tetragonal RhNi (I4₁/amd), (100) facet, 3.6 Å thin film by HSE06 => net magnetic moment μ 1.1 μB per atom